DFT results

gas-phase dissociation Ni(MeCp) → Ni + MeCp
functional: CCSD(T)//ωB97X-D3(BJ)
remark: not checked against measurements
bond dissociation energy at 0 K: 3.17 eV

NbSi2 [P6222]
functional: RPBE on rescaled r2SCAN geometries
remark: not checked against measurements
bulk ballistic conductance per unit area along [11-20] at 300 K: 0.354 ×10¹⁵ S/m²